Calculations on Np3O12PuRb4 [Fmmm] with r²SCAN shifted to the HSE06 gap yield a refractive index along the a axis at 589 nm of 2.26, a refractive index at 589 nm for light polarized along b of 2.46 and a c-axis refractive index at 589 nm of 2.49.
Calculations on Cs3K2CeF9 [P-3m1] with r²SCAN shifted to the HSE06 gap yield a real part of the refractive index at 589 nm with the electric field perpendicular to c of 1.47 and a c-axis refractive index at 589 nm of 1.49.
Calculations on AgO8PdS2 [C2/m] with r²SCAN shifted to the HSE06 gap yield a refractive index n at 40° from [100] (λ = 589 nm) of 2.40, an index of refraction at 589 nm for light polarized 38° from the c-axis of 2.18 and a refractive index at 589 nm for light polarized along b of 2.36.
Calculations on Cu2S3Te [Cc] with r²SCAN shifted to the HSE06 gap yield an index of refraction at 589 nm for light polarized 13° from the c-axis of 3.79, a refractive index at 589 nm for light polarized along b of 4.36 and a refractive index n at 31° from [100] (λ = 589 nm) of 4.43.
Calculations on AcCs5O4 [C2/m] with r²SCAN+rVV10 shifted to the HSE06 gap yield a 589 nm index of refraction with vibration direction approximately normal to (100) of 1.98, a refractive index at 589 nm for light polarized along b of 2.11 and an index of refraction at 589 nm for light polarized 6° from the c-axis of 2.12.
Calculations on Ag2KNbSe4 [Ama2] with r²SCAN+rVV10 shifted to the HSE06 gap yield a refractive index along the a axis at 589 nm of 2.74, a refractive index at 589 nm for light polarized along b of 2.83 and a c-axis refractive index at 589 nm of 2.81.
With r²SCAN+rVV10 shifted to the HSE06 gap, we obtain for KLiSnCl6 [P-31c] a real part of the refractive index at 589 nm with the electric field perpendicular to c of 1.73 and a c-axis refractive index at 589 nm of 1.72.
With r²SCAN shifted to the HSE06 gap, we obtain for CsN9Sr [C2/c] a refractive index n at 45° from [100] (λ = 589 nm) of 1.60, an index of refraction at 589 nm for light polarized 15° from the c-axis of 1.71 and a refractive index at 589 nm for light polarized along b of 2.26.
Calculations on C6H18Cl2N18O4Zn [P3] with r²SCAN+rVV10 shifted to the HSE06 gap yield a real part of the refractive index at 589 nm with the electric field perpendicular to c of 1.69 and a c-axis refractive index at 589 nm of 1.76.
With r²SCAN shifted to the HSE06 gap, we obtain for Cs2Cu3F12Li [R-3m] a real part of the refractive index at 589 nm with the electric field perpendicular to c of 1.89 and a c-axis refractive index at 589 nm of 1.77.
With r²SCAN+U+rVV10 shifted to the HSE06 gap, we obtain for C4H20MnN2O10S2 [P-1] an index of refraction at 589 nm for light polarized 37° from the c-axis of 1.59, a principal refractive index at 589 nm (23° from b) of 1.64 and a refractive index n at 6° from [100] (λ = 589 nm) of 1.64.
With r²SCAN shifted to the HSE06 gap, we obtain for silver copper sulfide [Pnma] a refractive index along the a axis at 589 nm of 3.21, a refractive index at 589 nm for light polarized along b of 3.65 and a c-axis refractive index at 589 nm of 3.21.